Formula; Space group; System; Functional; Remark; Formation energy with Fermi level in mid gap [eV]
Na3SiSe4; #14; Vac_{Se}, 4e site, x = 0.48, y = 0.15, z = 0.22, in the growth limit that most favours the defect; r2SCAN+rVV10 with HSE06 band edges; "further charges may be stable; From another starting structure this defect rearranged the whole cell, so a lower form exists, its energies are upper limits, and its levels may be wrong"; 0.99
half-Heusler ScNiSb; #216; Vac_{Sc}, at the defect's most favorable μ limit; r2SCAN with HSE06 band edges; further charges may be stable; 1.35
RbBe2P3O10; #15; F_{O}, Wyckoff site 8f, x = 0.17, y = 0.07, z = 0.86, optimal growth conditions for forming this defect; r2SCAN with HSE06 band edges; -; 1.29
beta-HgS; -; In_{Hg}, at the defect's most favorable μ limit; r2SCAN+rVV10 with HSE06 band edges; Its formation energy is below zero at every Fermi level, so either the crystal takes up this defect in bulk, or a competing phase that would limit it isn't listed; -0.55